Simulation summary

compound & space group & case & theory & remark & net spin moment [μB/atom] \\
\hline
rhombohedral F6KOs & R-3 & - & PBEsol & - & 0.4 \\
trigonal CoNi3Pd4 & P3m1 & (11-20) surface, 3.9 Å film & PBEsol & - & 0.7 \\
monoclinic AlCo2NiPt2 & C2/m & - & MS-B86bl & - & 0.7 \\
hexagonal FeSbZr & P6_3mc & (11-20) surface, 6.5 Å film & r2SCAN & - & 0.7 \\
trigonal HfS6VZr & P312 & - & HISS & doubtful: the cells may be in different spin or electronic states, so their differences needn't come from the stated change & 0.1 \\
CoCr3 & - & (001) film, about 8 Å thick ({110} on the underlying cubic axes), with Fe for the outermost Co & PBEsol & doubtful & 0.3 \\
rhombohedral Ag2Br6Ru & R-3 & - & rVV10 & - & 0.2 \\
RuCoGaGe & F-43m & (110) surface, 4.2 Å film & HSEsol & doubtful & 0.3 \\
NpAsS & P4/nmm & (100) surface, 3.8 Å film & HSE06 & - & 1.3 \\
trigonal I6Li2Re & P-31m & - & HSE06 & not the ground state & 0.3 \\
monoclinic CuF8Mg2 & C2/m & - & HSE06 & - & 0.1 \\
rhombohedral Co3Fe4 & R-3m & - & v2-sregTM & - & 2.3 \\
PbFCl-type CeClO & - & (100) surface, 4.0 Å film & MS0 & - & 0.3 \\
FeCo4 & I4/m & (101) surface, 7.6 Å film & TASK & - & 2.2 \\
2H-S2V & - & - & rev-vdW-DF2 & - & 0.3 \\
monoclinic Fe4Ta4Ti3V & P2/m & - & PBEsol+SOC & - & 0.3 \\
Mn2GeSe4 & I-42m & - & MGGAC & not the ground state & 1.4 \\
orthorhombic Ce3Co2LaN2Ni2 & Fmmm & - & PBEsol & - & 0.2 \\
MgFePd6 & P4/mmm & - & TM & - & 0.5 \\
CrCoPt2 & I4/mmm & - & r2SCAN & not the ground state & 1.2 \\
cubic double perovskite MoNiO6Sr2 & - & - & PBEsol & - & 0.2 \\
hexagonal FeGeTa & P6_3mc & (11-20) surface, 8.1 Å film & HSE06 & - & 0.8 \\
trigonal MnO6PbTe & P312 & - & HSE06 & not the ground state & 0.3 \\
hexagonal Co3GaMg2 & P6_3/mmc & (10-10) surface, 12.6 Å film & PBEsol & - & 0.6 \\
monoclinic Br4CrLi & P2/m & sheet, 2 layers & LDA+U & - & 0.5 \\
cubic AlCr2Fe & F-43m & (110) surface, 6.0 Å film & WC & doubtful & 0.5 \\
TmSeO3Cl & Pnma & - & r2SCAN & - & 0.3 \\
tetragonal ErGa4V2 & I4/mmm & - & PBEsol & - & 0.4 \\
tetragonal Bi2CuU & P4/nmm & (100) surface, 4.5 Å film & HSE06 & not the ground state & 0.7 \\
rhombohedral HoNaS2 & R-3m & - & vdW-DF-cx+U & not the ground state & 1.0 \\
RbCoBiCl6 & P312 & (11-20) surface, 6.7 Å film & r2SCAN & - & 0.3 \\
monoclinic MoS5Se3Ti2Zr & Cm & - & rVV10 & - & 0.2 \\